Calculated properties

monoclinic Cs4ZnSe3 (P21/m, monoclinic); r²SCAN+rVV10; formation energy: -1.26 eV per atom
orthorhombic Mg2ZnBeTe4 (Pmn21, orthorhombic), carriers: holes; HSE06 with spin-orbit coupling where it matters, at 300 K; density-of-states mass of the holes in HSE06: 0.59 mₑ
hexagonal RbNaSm2O4 (P63/mmc, hexagonal); r2SCAN; density: 5.99 g/cm³; energy above competing phases: 18 meV/atom
orthorhombic Na3InO3 (Pnma, orthorhombic); r2SCAN; shear modulus: 26 GPa; Young's modulus: 64 GPa
tetragonal MnFe3Al4 (P4/mmm, tetragonal), neutral Va_Fe; r2SCAN; change of the net moment by a vacancy: -2.19 μB
monoclinic Li4Sr3CaGa3AlN8 (Pm, monoclinic); r²SCAN+U ΔSCF, scaled to measurement; estimated energy of Ce³⁺'s lowest 4f-5d absorption: 2.25 eV
tetragonal Cu(NO3)2 (P41212, tetragonal); r²SCAN+U+rVV10 (remark: the magnetic order is undecided); largest atomic moment: 0.70 μB; magnetisation: 0.11 T; lead of parallel spins over the best other order: 0.0 meV per magnetic atom
CF (P63mc); r²SCAN+rVV10; formation energy: -0.96 eV per atom
Li2GeO3 (C2/c); r2SCAN; shear modulus: 90 GPa; Young's modulus: 218 GPa
cubic CaGa2O4 (Fd-3m, cubic); HSE06; computed band gap: 4.55 eV
beta-HfB2O5; PBEsol; shear modulus: 142 GPa; Young's modulus: 353 GPa
monoclinic Li2Ag8Pb5Mg5S20 (C2, monoclinic); r²SCAN+rVV10; volume: 23.9 Å³ per atom
jacobsite (MnFe2O4); r²SCAN+U; overpotential of oxygen evolution: 0.55 V; free energy of the step from OH to O: 1.78 eV; free energy of adsorbed OH: 1.65 eV
rhombohedral K2BiSbTe4 (R-3m, rhombohedral); r2SCAN; shear modulus: 17 GPa; Young's modulus: 42 GPa
rhombohedral Ca4Sn3Te7 (R-3m, rhombohedral); r²SCAN+rVV10; density: 5.22 g/cm³; energy above competing phases: 18 meV/atom; cohesive energy: 3.83 eV/atom
KBa15NpW7O40 (Cm), start: r²SCAN; GW (G₀W₀@r²SCAN); computed band gap: 3.84 eV
NiPtPb3 (Pnma); r2SCAN; net magnetic moment: 0.00 μB per atom
monoclinic Ca5Al4Ge4V2O24 (C2, monoclinic), spin-restricted; HSE06; volume: 12.0 Å³ per atom
rhombohedral Ca6Mg21Si2 (R3m, rhombohedral); r2SCAN; density: 1.82 g/cm³; energy above competing phases: 83 meV/atom; cohesive energy: 2.07 eV/atom; states at Fermi level: 0.48 per eV per atom
monoclinic Ba3SrBi2RhIrO10 (C2, monoclinic); r2SCAN; computed least direct gap: 0.76 eV; computed band gap with spin-orbit coupling: 0.40 eV
trigonal Tl2WO6 (P321, trigonal), (20-21)-oriented surface; r2SCAN; surface energy: 0.80 J/m²
hexagonal Mg4Ge2Te3 (P63/mmc, hexagonal); r²SCAN+rVV10; net magnetic moment: 0.00 μB per atom
tetragonal Zr3Ge2O10 (I41/a, tetragonal), (001)-oriented surface; r2SCAN; surface energy: 1.20 J/m²
orthorhombic K2PdSe2 (Immm, orthorhombic), start: HSE06; GW (G₀W₀@HSE06); computed band gap: 2.39 eV
D023-ZrGa3 (I4/mmm, tetragonal), (001)-oriented surface; r2SCAN; surface energy: 1.28 J/m²
monoclinic Sc3Ti3N5 (P21/c, monoclinic), (102)-oriented surface; r2SCAN; surface energy: 1.51 J/m²
tetragonal Mn4VN5 (I4/mmm, tetragonal); r2SCAN; formation energy: -0.70 eV per atom
tetragonal BeGaAlSiN4 (I-4, tetragonal); r2SCAN; volume: 9.6 Å³ per atom
rhombohedral ScPt3 (R-3m, rhombohedral), neutral Va_Sc; r2SCAN; change of the net moment by a vacancy: 0.00 μB
tetragonal Fe4Ni5Al10 (I4/m, tetragonal), (101)-oriented surface; r2SCAN; work function: 4.53 eV
tetragonal Si35C37 (P-4m2, tetragonal); HSE06; formation energy: -0.22 eV per atom
layered trirutile LiNbMoO6; HSE06; computed least direct gap: 3.57 eV; computed band gap with spin-orbit coupling: 3.46 eV